* m-HfO$_{2}$(001), clean surface, etch step CCl4(g) → CCl3 (near the surface, with no covalent bond to it) + Cl (on 2 Hf), where the CCl3 is held as a cation (CCl4 breaking its C-Cl bond), 1.06 nm² surface cell: r2SCAN+rVV10 (remark: the surface is metastable, as it has a lower form) Bader charge of the reacting Hf at the TS 2.66 e, Bader charge of the reacting O at the TS -1.29 e, Bader charge of the reacting C at the TS 0.47 e, Bader charge of the reacting Cl at the TS -0.62 e
* hydroxylated (101) surface of α-cristobalite SiO$_{2}$, 4.9 OH nm⁻², all single silanols, reaction O-HfBr3* + H2O → O-HfBr2(OH)* + HBr (co-reactant's ligand exchange; following O-H* + HfBr4 → O-HfBr3* + HBr; the grafted Hf is bonded to one O and one OH of the surface), 1.63 nm² surface cell: r2SCAN+rVV10 net Bader charge of the reacting Hf atom at the saddle point 2.54 e, net Bader charge of the reacting Br atom at the saddle point -0.19 e, net Bader charge of the reacting O atom at the saddle point -1.28 e, net Bader charge of the reacting H atom at the saddle point 0.20 e
* O-precovered W(110) (0.5 ML, 3-fold hollows, 2×1 overlayer), reaction Hf(NMe2)4 → Hf(NMe2)3* + NMe2* (dissociative adsorption), 1.13 nm² surface cell: r2SCAN+rVV10 (remark: crowded by its periodic images; the saddle covers only a later part of the step) net Bader charge of the reacting Hf atom at the saddle point 2.50 e, net Bader charge of the reacting N atom at the saddle point -1.21 e